Computed values

Crystal  Space group  Case  Theory  Remark  Result
ditantalum nitride  P3̄1m, No. 162  K in solid solution, chemical potentials bounded by the elemental phases or spontaneous vacancy formation, competing compounds not considered  RPBE on r2SCAN geometries  the same calculation in r2SCAN missed its lab check  activation energy for Ta-vacancy-mediated diffusion at equilibrium under Ta-rich conditions, referenced to the most stable site 5.60 eV; equilibrium E_a for Ta-vacancy-assisted diffusion from the ground-state site, N-rich 4.42 eV
tantalum hemicarbide  P3̄m1, No. 164  Os in solid solution, chemical potentials bounded by the elemental phases or spontaneous vacancy formation, competing compounds not considered  optB86b-vdW on r2SCAN geometries  the same calculation in r2SCAN missed its lab check  activation energy for Ta-vacancy-mediated diffusion at equilibrium under Ta-rich conditions, referenced to the most stable site 8.27 eV; equilibrium E_a for Ta-vacancy-assisted diffusion from the ground-state site, C-rich 7.27 eV